{"formula": "InGaZnO₄ (R3m) containing 1.4×10²¹ cm⁻³ of Ce_In defects (11.1% of In sites)", "case": "periodically doped crystal, Ga and Zn segregated by layer, neutral dopants, cell held at the pristine r2SCAN size and shape, no spin-orbit interaction", "xc": "HSE06 on r2SCAN geometries", "remark": "not checked against measurements", "calculated mean energy of the majority-spin Ce f level in the gap (above the valence band edge) [eV]": 3.03, "calculated bottom of the majority-spin Ce f level in the gap (above the valence band edge) [eV]": 3.03, "calculated top of the majority-spin Ce f level in the gap (above the valence band edge) [eV]": 3.03, "filling of the majority-spin Ce f level in the gap [%]": 100, "share on Ce of the majority-spin Ce f level in the gap [%]": 99}